{"compound": "amorphous InGaZnO₄ with a low mass density of 4.75 g cm⁻³", "system": "O atom (bonded to 1 In and 2 Zn; 2.62 Å from the defect) at interstitial H (charge -1; as a hydroxyl; nearest metals Ga at 2.5 Å, Zn at 2.5 Å, Ga at 2.9 Å, Zn at 2.9 Å and Zn at 3.2 Å)", "method": "r2SCAN", "remark": "not checked against measurements; a learned potential made the glass; metals trap two of the electrons, and in HSE06 such forms are almost never as stable as charge +1; includes a lasting rearrangement of the glass; without the cell's charged background, about 0.2 eV higher per unit of positive charge; with the core hole its sign may differ", "initial-state contribution to the O 1s binding energy shift from the average over O atoms in the defect-free film [eV]": -0.82, "initial-state chemical shift of the O 1s XPS binding energy from the same atom's defect-free value [eV]": -0.07}
{"compound": "Si(100)-(2×1):H with one H on each dimer atom", "system": "etch step (*Ge)2(*SiH)SiF + HF(g) + H2O(g) → (*Ge)2SiF2 + *SiH2 + H2O(g) (HF breaking the Si-Si dimer bond, with H2O as the proton's relay; Ge in place of two of the site's Si neighbours), cell area 1.18 nm²", "method": "r²SCAN+rVV10", "remark": "not checked against measurements", "E_ads of both molecules together before reaction (negative if bound) [eV]": -0.83, "reaction energy from the separated reactants to the separated products [eV]": -1.59, "energy of reaction from the isolated reactants to the adsorbed products, without desorption [eV]": -1.83, "energy change on desorption of the gaseous product [eV]": 0.24}
{"compound": "CH3CHO adsorbed on Ru(10-15)", "method": "RPBE//rev-vdW-DF2", "remark": "the same calculation in rev-vdW-DF2 missed its lab check on binding energies", "harmonic Gibbs free energy of adsorption at 10 Pa and 200 °C [eV]": 0.43, "harmonic Gibbs free energy of adsorption at 10 Pa and 300 °C [eV]": 0.71, "harmonic Gibbs free energy of adsorption at 10 Pa and 400 °C [eV]": 0.98}
{"compound": "amorphous phase of In-Ga-Zn-O with 1:1:2 cation stoichiometry", "system": "In atom (with a share of the trapped electrons; neighbours O at 2.07, 2.10 and 2.30 Å; nearest metal In at 2.78 Å; 3.05 Å from the defect) at an O vacancy holding one H (charge -1; as H on metal; the missing O was bonded to 3 In and 1 Zn; nearest metals Zn at 1.9 Å, In at 2.2 Å, In at 2.6 Å, In at 3.1 Å and Zn at 3.7 Å)", "method": "LAK on r²SCAN geometries", "remark": "such values missed their lab check, which had only other elements; a learned potential made the glass; metals trap two of the electrons, and in HSE06 such forms are almost never as stable as charge +1; includes a lasting rearrangement of the glass", "¹¹⁵In nuclear quadrupole coupling constant (C_Q) [MHz]": -472, "EFG tensor asymmetry": 0.69}
{"compound": "Ag₂InMg", "space_group": "Fm3̄m", "system": "orientation-averaged, single crystal, diffuse surface scattering (p = 0)", "method": "r²SCAN with spin–orbit coupling + a Boltzmann size-effect model", "remark": "not checked against measurements; its bulk resistivity comes from a calculation that missed its lab check; the lattice has imaginary phonons at 295 K in one or more functionals", "electrical resistivity at T = 295 K for a square cross-section interconnect line with 5 nm width [μΩ cm]": 30.0, "electrical resistivity at T = 295 K for a square cross-section interconnect line with 10 nm width [μΩ cm]": 18.2, "electrical resistivity at T = 295 K for a square cross-section interconnect line with 20 nm width [μΩ cm]": 12.2, "electrical resistivity at T = 295 K for a square cross-section interconnect line with 50 nm width [μΩ cm]": 8.53}
{"compound": "bare Rh(111)", "system": "C atom (bonded to 3 H and C) of intact adsorbed EtOH, coverage 1.01 per nm²", "method": "r²SCAN+rVV10", "smallest bond length d(C–H) [Å]": 1.09, "maximum C–H bond length [Å]": 1.10, "d(C–C) [Å]": 1.50, "height above the topmost non-hydrogen atom of the adsorbate-free surface [Å]": 3.3}
{"compound": "Al₀.₇₅Sc₀.₂₅N in the flat-layer P6_3/mmc-type hexagonal structure (planarity imposed), cation sites 18.8% occupied by Ge and 6.25% vacant for charge neutrality", "system": "zero external stress, random alloy modelled by one Al₂₄Sc₁₂Ge₉N₄₈ SQS", "method": "HSE06 on r²SCAN+rVV10 geometries", "remark": "not checked against measurements", "relative energy with respect to the wurtzite phase [meV per formula unit]": 157.8}
{"compound": "cyclo[CH2CH2CH2CHCH] adsorbed on Si-terminated hexagonal MoSi2(10-11)", "method": "r²SCAN+rVV10//rev-vdW-DF2", "remark": "the same calculation in rev-vdW-DF2 missed its lab check on binding energies", "harmonic Gibbs free energy of adsorption at 10 Pa and 200 °C [eV]": -0.28, "harmonic Gibbs free energy of adsorption at 10 Pa and 300 °C [eV]": 0.00, "harmonic Gibbs free energy of adsorption at 10 Pa and 400 °C [eV]": 0.28}
{"compound": "polar orthorhombic (Pca21) HfO₂ with Y on 3.12% of the cation sites and Ta on 3.12% of the cation sites", "system": "zero external stress, single Hf₃₀YTaO₆₄ SQS cell, concerted ferroelectric switching by O migration across the cation layers via Pbcm", "method": "r²SCAN+rVV10", "remark": "this method missed its lab check; real films switch at far lower fields", "intrinsic coercive field from the maximum slope of the switching path, forward [MV/cm]": 18.4, "backward-switching intrinsic E_c, from the steepest gradient of the energy–polarization path [MV/cm]": 19.0}
{"compound": "an isolated pair of neutral In and Hf atoms", "system": "lowest electronic state found, head-on collision, by centre-of-mass energy", "method": "scalar-relativistic LDA", "remark": "not checked against measurements; lacks spin-orbit coupling, which matters here", "classical turning point at 1 eV [Å]": 2.083, "classical turning point at 3 eV [Å]": 1.972, "classical turning point at 10 eV [Å]": 1.762, "classical turning point at 30 eV [Å]": 1.513, "classical turning point at 100 eV [Å]": 1.220}
{"compound": "gaseous MoCpBr", "system": "name: bromo(cyclopentadienyl)molybdenum", "method": "binary-encounter-Bethe (BEB) theory on Hartree-Fock orbitals with an ωB97M-V threshold", "remark": "not checked against measurements; Hartree-Fock's electronic state may differ from DFT's", "maximum total electron-impact ionization cross section [Å²]": 19.7, "electron energy E_max at peak ionization cross section [eV]": 70}
{"compound": "amorphous InZnO_x (In/Zn = 5/1)", "system": "O atom (bonded to 3 In and 1 Zn; to 4 In without the defect; 3.46 Å from the defect) at an O vacancy (charge 0; the missing O was bonded to 4 In; nearest metals In at 1.8 Å, In at 2.0 Å, In at 2.8 Å, In at 2.8 Å and In at 3.7 Å)", "method": "HSE06 on r²SCAN geometries", "remark": "such values missed their lab check; a learned potential made the glass; the structure isn't a minimum in HSE06; it may ionize in a larger cell; includes a lasting rearrangement of the glass", "C_Q (e²qQ/h) of ¹⁷O [MHz]": 3.44}